Calculated properties

| Crystal | Space group | System | Functional | Remark | Result |
|---|---|---|---|---|---|
| gaseous GaMe3(NMe3) | - | name: trimethyl(trimethylamine)gallium | binary-encounter-Bethe (BEB) theory on Hartree-Fock orbitals with an ωB97M-V threshold | not checked against measurements | kiz (Maxwellian, Te = 2 eV) 6.5e-16 m³/s; kiz (Maxwellian, Te = 3 eV) 4.7e-15 m³/s; kiz (Maxwellian, Te = 5 eV) 2.9e-14 m³/s; kiz (Maxwellian, Te = 10 eV) 1.5e-13 m³/s |
| gas-phase reaction e + NbO → Nb⁺ + O + 2e | - | - | r²SCAN-D4//ωB97X-D3(BJ) | not checked against measurements; an atom's spin-orbit lowering may be too small | Eth (thermochemical, 0 K) 14.60 eV |
| Ge(100)-(2×1):H with one H per dimer atom | - | etch step (*Ge)2(*GeH)GeH + HBr(g) → (*Ge)2GeHBr + *GeH2 (HBr breaking the Ge-Ge dimer bond), supercell cross-section 1.28 nm² | transition-state theory on rev-vdW-DF2//r²SCAN+rVV10 | r2SCAN+rVV10 missed its lab check on barriers; a lower path may exist | common logarithm of the rate in s⁻¹ per empty site for crossing the barrier from the gas at 1 Torr and 25 °C -11.5; common logarithm of the rate in s⁻¹ per empty site for crossing the barrier from the gas at 1 Torr and 250 °C -5.2; common logarithm of the rate in s⁻¹ per empty site for crossing the barrier from the gas at 1 Torr and 600 °C -1.7; log₁₀ of the surface reaction rate constant k (s⁻¹) from the adsorbed state at 25 °C -4.7; log₁₀ of the surface reaction rate constant k (s⁻¹) from the adsorbed state at 250 °C 2.5 |
| corundum-type Ga₂O₃ | - | substitutional Si impurity at the O site, under the most favourable growth conditions for the dopant, Δμ_Si = -2.39 eV and Δμ_O = -3.34 eV relative to the elemental phases | r²SCAN with HSE06 band edges | an unsure finite-size correction; not checked against measurements | formation energy (charge +6, Fermi level at VBM) -12.22 eV; formation energy (charge +5, Fermi level at VBM) -9.77 eV; formation energy (charge +4, Fermi level at VBM) -7.42 eV; formation energy (charge +3, Fermi level at VBM) -3.54 eV; formation energy with the Fermi level at midgap 1.69 eV |
| bare Cu(111) slab | - | reaction [C2F3O2]* + HfCp(NMe2)3 → NMe2* + [C2F3O2]Hf(C5H5)(NMe2)2* (HfCp(NMe2)3 = (cyclopentadienyl)tris(dimethylamido)hafnium) at a full inhibitor layer of CF3COOH (bound by CF3COOH → C2O2F3* + ½ H2; 6.1 per nm²), less one molecule per cell,, 1.48 nm² surface unit cell, gas-phase pressure of 10 Pa | transition-state theory on optB88-vdW//r²SCAN+rVV10 | not checked against measurements; from a constrained structure, not a true saddle; the adsorbed precursor is ionized, so this holds only at about one per cell; with estimated vibrations | log10 k_fwd (k_fwd in s⁻¹, adsorbed reactant) at 250 °C -3.6 |
| Mo | Im3̄m, #229 | freestanding (110) thin film (t = 1.78 nm), thickness: 8 atomic layers, adsorbate: F (ordered, top side only), coverage: 7.1 atoms/nm² | PBEsol on rescaled r²SCAN geometries | - | DOS at EF per conductor atom 0.699 states/(eV atom) |
| gas-phase reaction WCl(NMe2)5 → W(NMe2)5 + Cl | - | - | a collision-limit estimate on ωB97M(2)//PBE0-D3(BJ) | not checked against measurements; the functionals disagree widely | log10 of an upper bound on the high-pressure rate constant in s⁻¹ at 200 °C -22.9; log10 of an upper bound on the high-pressure rate constant in s⁻¹ at 300 °C -16.0; log10 of an upper bound on the high-pressure rate constant in s⁻¹ at 400 °C -11.1 |
| bare (111) face of Pt | - | one impact of a neutral 14.3 eV Xe atom, incidence angle 45° from the surface normal, impact parameters 1.17 and 1.94 Å to two top-layer Pt atoms, slab at 0 K | r²SCAN molecular dynamics | one trajectory, not a mean | kinetic energy of the retained atoms at the end of the 338 fs run 2.88 eV; ΔE_pot(t_end = 338 fs) 2.17 eV; cumulative energy removed by heat-bath damping at the end of the run (t = 338 fs) 1.77 eV |
| gaseous Ta(allyl)Cl4⁺ | - | doublet, rearranged, cation of: (allyl)tetrachlorotantalum | ωB97X-D3(BJ) | - | net Hirshfeld charge on the Ta atom 0.68 e; Hirshfeld q_min(Cl) -0.01 e; highest Hirshfeld charge on any Cl atom 0.01 e; spin population (Hirshfeld) of the tantalum atom 0.10; Hirshfeld spin population on each Cl atom 0.01 |
| LiF | Fm3̄m, #225 | (1 1 0) surface plane, 15.5 Å slab model cleaved across an interlayer gap of 1.41 Å, relaxed with (1×1) periodicity, each face ending in Li and F, Li atom 0.11 Å deeper than the atom nearest the vacuum | DFT (r2SCAN) | - | out-of-plane displacement Δz from the bulk site (positive outward) -0.15 angstrom; displacement parallel to the surface from the ideal bulk site 0.00 angstrom; QTAIM atomic charge 0.92 e; minimum Li-F distance 1.88 angstrom |
| amorphous InGaZnO4 | - | Ga atom (bonded to 4 O; 3.80 Å from the defect) at interstitial H (charge -1; as a hydroxyl; nearest metals Ga at 2.6 Å, Zn at 2.6 Å, Zn at 2.8 Å, In at 2.9 Å and In at 3.1 Å) | DFT (r2SCAN) | not checked against measurements; a learned potential made the glass; metals trap two of the electrons, and in HSE06 such forms are almost never as stable as charge +1; without the cell's charged background, about 0.2 eV higher per unit of positive charge; with the core hole its sign may differ | initial-state chemical shift of the Ga 1s binding energy from its mean in the defect-free film -0.19 eV; initial-state gallium 1s core-electron binding energy minus that of the same atom without the defect -0.19 eV |
| the aqueous equilibrium [Hg(H2O)6]²⁺ + C5H7O2⁻ ⇌ [Hg(C5H7O2)(H2O)]⁺ + 5 H2O | - | ligand, in any protonation state: acetylacetonate | r²SCAN-D4/SMD//B3LYP-D4 with no outer waters | the same calculation in ωB97M-V/SMD missed its lab check; the method's mean absolute error on like measurements is 8.8 log units | common logarithm of the equilibrium binding constant at 25 °C 19.2 |